Simulation summary

gaseous As(NEt2)2(OH), name: bis(diethylamino)(hydroxy)arsine
functional: ωB97X-D3(BJ)
smallest arsenic–nitrogen internuclear separation (central atom to ligand): 1.823 Å
largest As–N separation between centre and ligand: 1.857 Å
r(As-O): 1.796 Å
bond angle ∠(N–As–N): 96 deg
minimum N-As-O angle: 94 deg
maximum N–As–O valence angle: 104 deg